{"compound": "orthorhombic Pd3Nb2Se8", "space_group": "Pbam", "system": "Pd_Nb defect", "method": "HSE06", "(−/0) acceptor level above the valence band [eV]": 0.66, "(−/0) acceptor level below the conduction band [eV]": 0.35}
{"compound": "tetragonal ordered Mg0.25Zn0.75S", "space_group": "I-42m", "system": "Zn_S defect", "method": "HSE06", "(+/2+) double donor level above the valence band [eV]": 2.03, "(+/2+) double donor level below the conduction band [eV]": 1.59, "(0/+) donor level above the valence band [eV]": 2.15, "(0/+) donor level below the conduction band [eV]": 1.47, "(−/0) acceptor level above the valence band [eV]": 3.19, "(−/0) acceptor level below the conduction band [eV]": 0.43}